First-principles data

A pair made of F on the O site and Mg on the Si site in alpha-quartz silicon dioxide (space group P3_221) (charge 0, spin 1/2, about C1 symmetry, nucleus: F with 1 Si at 1.63 Å and 1 Mg at 1.95 Å, part of the defect, 2.98 Å from the atom with the most spin) was studied in DD-PBE0 on HSE06 geometries (remark: HSE06, which gave the structure, may spread the hole too far), where its ¹⁹F isotropic hfc constant equals -2.21 MHz, its ¹⁹F axial hyperfine parameter (A∥ − a_iso)/2 equals 2.37 MHz and its Voronoi spin population of the atom equals 0.000 electrons.
Within HSE06 hybrid DFT, a pair made of F on the N site and a Ga vacancy in wurtzite gallium(III) nitride (charge +2, spin 3/2, about Cs symmetry, nucleus: F with 3 Ga at 2.09 to 2.14 Å, part of the defect, 3.56 Å from the atom with the most spin) (remark: a state with opposed spins is lower; the ground state is unsure; in a test radical the isotropic part was over 25% off the all-electron value) is found to have a ¹⁹F isotropic hfc constant of 0.26 MHz and a ¹⁹F axial hyperfine parameter (A∥ − a_iso)/2 of 2.20 MHz.
Within HSE06 hybrid DFT, F on C's site next to interstitial N in 4H-SiC (space group P63mc) (4H polytype, charge +1, spin 1/2, on the hexagonal site of C, about Cs symmetry, nucleus: F with 1 Si at 1.62 Å, part of the defect, 1.96 Å from the atom with the most spin) (remark: a lower, rearranged state exists; in a test radical the isotropic part was over 25% off the all-electron value) is found to have a ¹⁹F isotropic hfc constant of 548 MHz and a ¹⁹F axial hyperfine parameter (A∥ − a_iso)/2 of 171 MHz.
Au on Si's site next to interstitial F in diamond cubic Si (space group Fd-3m) (charge 0, spin 1, about Cs symmetry, nucleus: F with 1 Si at 1.62 Å, part of the defect, 3.01 Å from the atom with the most spin) was studied in PBEsol on HSE06 geometries (remark: the ground state is unsure; in a test radical the isotropic part was over 25% off the all-electron value), where its ¹⁹F isotropic hfc constant equals -2.80 MHz and its ¹⁹F axial hyperfine parameter (A∥ − a_iso)/2 equals -0.41 MHz.
A pair made of F on the O site and F in an interstitial position in monoclinic hafnium dioxide (space group P2_1/c) (charge +1, spin 1/2, on the O site with 3 Hf at a mean 2.08 Å, about C1 symmetry, nucleus: F with 1 O at 2.13 Å, 3 Hf at 2.22 to 2.47 Å and 1 F at 2.29 Å, part of the defect, 2.13 Å from the atom with the most spin) was studied in PBEsol on HSE06 geometries (remark: a lower, rearranged state exists; in a test radical the isotropic part was over 25% off the all-electron value), where its ¹⁹F isotropic hfc constant equals 253 MHz and its ¹⁹F axial hyperfine parameter (A∥ − a_iso)/2 equals 165 MHz.
A pair made of F on the O site and F in an interstitial position in c-indium sesquioxide (charge +1, spin 1/2, about C1 symmetry, nucleus: F with 3 In at 2.16 to 2.31 Å, 1 O at 2.39 Å and 1 F at 2.41 Å, part of the defect, 2.39 Å from the atom with the most spin) was studied in DD-PBE0 on HSE06 geometries, where its ¹⁹F isotropic hfc constant equals 25.7 MHz, its ¹⁹F axial hyperfine parameter (A∥ − a_iso)/2 equals 67.3 MHz and its Voronoi spin population of the atom equals 0.031 electrons.
Al on Ga's site next to interstitial F in InGaZnO4 (space group P2/m) (Ga and Zn ordered in rows, charge +2, spin 3/2, about C1 symmetry, nucleus: F with 1 Al at 1.84 Å and 2 Zn at 2.01 to 2.03 Å, part of the defect, 2.28 Å from the atom with the most spin) was studied in DD-PBE0 on HSE06 geometries, where its ¹⁹F isotropic hfc constant equals 8.41 MHz, its ¹⁹F axial hyperfine parameter (A∥ − a_iso)/2 equals -10.9 MHz and its Voronoi spin population of the atom equals 0.026 electrons.